DFT results

1. triclinic B2CuO16S4 in #2: HSE06 optical dielectric constant 2.45, n 1.57, optical birefringence 0.070, normal-incidence reflectivity from ε_∞ 0.049, electronic polarisability 21.3 Å³ per formula unit
2. tetragonal AgIn5S4Se4 in #111: HSE06 optical dielectric constant 6.16, n 2.48, optical birefringence 0.022, normal-incidence reflectivity from ε_∞ 0.181, electronic polarisability 56.6 Å³ per formula unit
3. orthorhombic Ca2ZrO4 (calcium zirconium oxide) in #55: HSE06 optical dielectric constant 3.60, n 1.90, optical birefringence 0.084, normal-incidence reflectivity from ε_∞ 0.096, electronic polarisability 10.3 Å³ per formula unit
4. tetragonal calcium tetrahydroborate (Ca(BH4)2) in #84: r2SCAN optical dielectric constant 2.78, ionic dielectric constant ε_ion 6.02, n 1.67, optical birefringence 0.032, normal-incidence reflectivity from ε_∞ 0.062, electronic polarisability 8.68 Å³ per formula unit
5. Ba2H3I in P-3m1: HSE06 optical dielectric constant 4.11, n 2.03, optical birefringence 0.041, normal-incidence reflectivity from ε_∞ 0.115, electronic polarisability 17.3 Å³ per formula unit
6. Rb2WCl6 in C2/m: r2SCAN+U+rVV10 and HSE06 optical dielectric constant 3.04, ionic dielectric constant ε_ion 2.75, n 1.74, optical birefringence 0.017, normal-incidence reflectivity from ε_∞ 0.074, electronic polarisability 23.7 Å³ per formula unit
7. rhombohedral Mg4SSe3 in #160: r2SCAN and r2SCAN+rVV10 optical dielectric constant 4.14, ionic dielectric constant ε_ion 2.41, n 2.03, optical birefringence 0.004, normal-incidence reflectivity from ε_∞ 0.116, electronic polarisability 24.5 Å³ per formula unit
8. cubic F6KRb2Y: r2SCAN (remark: has imaginary modes) optical dielectric constant 1.98, n 1.41, optical birefringence 0.000, normal-incidence reflectivity from ε_∞ 0.029, electronic polarisability 11.9 Å³ per formula unit, largest ω_LO among the polar modes 494 cm-1
9. Hg2AsCl2 in C2/m: r2SCAN and r2SCAN+rVV10 optical dielectric constant 6.56, ionic dielectric constant ε_ion 12.2, n 2.56, optical birefringence 0.223, normal-incidence reflectivity from ε_∞ 0.192, electronic polarisability 19.7 Å³ per formula unit
10. orthorhombic KPPbS4 in #62: r2SCAN and r2SCAN+rVV10 (remark: has imaginary modes) optical dielectric constant 5.01, n 2.24, optical birefringence 0.351, normal-incidence reflectivity from ε_∞ 0.146, electronic polarisability 24.4 Å³ per formula unit, largest ω_LO among the polar modes 587 cm-1
11. orthorhombic BIT in #41: HSE06 optical dielectric constant 5.75, n 2.40, optical birefringence 0.076, normal-incidence reflectivity from ε_∞ 0.169, electronic polarisability 35.9 Å³ per formula unit; vs experimental value: Bi4Ti3O12 (phase not stated): refractive index = 2.59 (single crystal)
12. NaGaCr2O8 in C2/m: HSE06 optical dielectric constant 3.38, n 1.84, optical birefringence 0.137, normal-incidence reflectivity from ε_∞ 0.087, electronic polarisability 16.6 Å³ per formula unit